Calculated properties

Within TASK on r²SCAN geometries, the twin lamella three spacings thick on (111) in SiC (F-43m) (both faces together, repeated every 53 Å) (remark: not checked against measurements; a shift away from the gap comes only from the repetition; not converged with the faults' spacing) is found to have a theoretical band gap reduction of 0.022 eV, a valence-band offset relative to the perfect crystal (positive when the edge is higher) of 0.060 eV and an E_CBM − E_CBM(perfect crystal) of 0.038 eV. An O atom (bonded to 2 In, 1 Ga and 1 Zn at 1.85 to 2.38 Å) in amorphous InGaZnO4 of low density (5.24 g/cm³) (defect-free, quenched sample 5) was studied in r²SCAN with semicore states (remark: such values missed their lab check; a learned potential made the glass), where its ¹⁷O quadrupole coupling C_Q (eQV_zz/h) equals 4.13 MHz. Within rev-vdW-DF2//r²SCAN+rVV10, the reaction O-AlMeCl* + H2O + H2O → O-AlCl(OH)* + CH4 + H2O (co-reactant's ligand exchange; following O-H* + AlMe2Cl → O-AlMeCl* + CH4; the grafted Al is bonded to one O and one OH of the surface) on α-cristobalite SiO2(101) with 4.9 single silanols per nm² (1.63 nm² cell) (remark: not checked against measurements) is found to have a ΔE_coads, both molecules before reaction, negative means bound of -1.60 eV, an E_rxn (separated products vs. separated reactants) of -0.69 eV, an energy change from the separated reactants to the separated products, at the energetically preferred site found of -1.50 eV, a ΔE_rxn from the separated reactants to the adsorbed products, prior to desorption of -2.30 eV and a total desorption energy of the two gaseous products of 1.61 eV. An O atom (neighbours Zn at 1.90 Å (which has 3 O), Zn at 2.00 Å (4 O), In at 2.05 Å (4 O); 2.77 Å from the defect) at an O vacancy holding one H (charge 0; as H on metal; the missing O was bonded to 1 In and 3 Zn; nearest metals Zn at 1.9 Å, Zn at 2.0 Å, In at 2.2 Å, Zn at 2.2 Å and Zn at 3.1 Å) in amorphous InGaZnO_x (In/Ga/Zn molar ratio 5/1/6) was studied in DFT (r2SCAN) (remark: a learned potential made the glass; it may ionize in a larger cell; this form is never the stable one in HSE06), where its s-orbital spin population in the atom's PAW sphere equals 0.006 electrons and its spin-up minus spin-down p occupancy of the atom's PAW sphere equals 0.017 electrons.